Computed values

* trigonal Hf2Nb3CrN6 (hafnium niobium chromium nitride) in P3m1: MACE-MPA-0 (machine-learned potential) enthalpy of formation -1.17 eV per atom
* orthorhombic Nb2WHfO8 (niobium tungsten hafnium oxide) in Cmmm: r2SCAN meta-GGA enthalpy of formation -2.74 eV per atom
* cubic LiCu3ZrTe4 (lithium copper zirconium telluride) in P-43m: r2SCAN meta-GGA enthalpy of formation -0.59 eV per atom
* tetragonal intermetallic Ta4RhAl in I422: optB86b-vdW enthalpy of formation -0.19 eV per atom
* tetragonal CrFe2AuN (chromium iron gold nitride) in P4/mmm: LAK (remark: doubtful) enthalpy of formation -0.07 eV per atom
* antifluorite magnesium plumbide: r2SCAN meta-GGA enthalpy of formation -0.18 eV per atom [lab value: formation enthalpy = -52.72 kJ/mol, or -0.1821 eV/atom (antifluorite, 300 K)]
* WTiS2Se2 in P3m1: mBEEF (remark: doubtful: it includes the strain energy of another functional's geometry) enthalpy of formation -0.85 eV per atom
* SnMoS4 in Cm: rVV10 enthalpy of formation -0.49 eV per atom
* Sr2MgCd3 in Cm: DFT-LDA enthalpy of formation -0.33 eV per atom
* monoclinic Nb2As2P in Cm: PET-OMat-S (machine-learned potential) enthalpy of formation -0.52 eV per atom
* PbTi4O9 in C2: DFT (PBEsol) enthalpy of formation -2.81 eV per atom
* monoclinic strontium superoxide (SrO4) in P2/m: RPA@r2SCAN (remark: doubtful: a missing or small moment may come from starting with too little spin, or none) enthalpy of formation -1.05 eV per atom
* hexagonal Pt2SnSi2 (platinum tin silicide) in P63/mmc: DFT (PBEsol) enthalpy of formation -0.60 eV per atom
* hexagonal Hf4MoN3 (hafnium molybdenum nitride) in P63/mmc: MACE-MPA-0 (machine-learned potential) enthalpy of formation -1.32 eV per atom
* trigonal intermetallic Au3Cu2 in P-3m1: BEEF-vdW enthalpy of formation 0.04 eV per atom
* triclinic MoPd3Te2Se6 in P1: DFT (PBEsol) enthalpy of formation -0.30 eV per atom
* hexagonal LaAuSi (lanthanum gold silicide) in P63mc: DFT (PBEsol) enthalpy of formation -0.88 eV per atom
* orthorhombic CaAu4P2 (calcium gold phosphide) in Cmmm: DFT-LDA (remark: doubtful: it includes the strain energy of another functional's geometry) enthalpy of formation -0.37 eV per atom
* orthorhombic Sc3AsSeS in Imm2: r2SCAN meta-GGA enthalpy of formation -1.89 eV per atom
* cubic NbAlF3 (niobium aluminum fluoride) in Pm-3m: HSE06 hybrid DFT enthalpy of formation -1.38 eV per atom
* tetragonal intermetallic CaIr2Al7 in I4/mmm: DFT (PBEsol) enthalpy of formation -0.51 eV per atom
* trigonal VMo2TaS8 (vanadium molybdenum tantalum sulfide) in P3m1: r2SCAN+rVV10 enthalpy of formation -1.11 eV per atom
* AlBi2Se4 in R-3m: r2SCAN+rVV10 enthalpy of formation -0.45 eV per atom
* tetragonal Sr2Ti2Bi2OF2 in I4/mmm: TPSS (remark: doubtful: it includes the strain energy of another functional's geometry) enthalpy of formation -2.17 eV per atom